Simulation summary

Crystal	Symmetry	Method	Result
Sr2AuZn7	P-4m2	r2SCAN	CIE 1976 lightness 88; a* value 1; CIE 1976 b* coordinate 2; C* (CIELAB color) 3
SnCoO₃	R3c	r2SCAN+U	magnetic moment 0.00 Bohr magnetons per atom
InIr₃B₂	Pmma	r2SCAN	σ_abs/V for a small spherical nanoparticle in water at λ = 400–700 nm 12 μm²/μm³; σ_abs/V for a small spherical nanoparticle in water at λ = 700–1350 nm 6.3 μm²/μm³
AuRh₄Ti₅	Pmmm	r2SCAN	mean Bader effective charge Q_B of Ti 1.40 e; mean Bader effective charge Q_B of Rh -1.44 e; mean Bader effective charge Q_B of Au -1.25 e